r2SCAN meta-GGA gives a sheet of PtS2 [P-3m1] (1 layer) (remark: doubtful) a hole mass (harmonic mean over directions) of 0.765 m_e.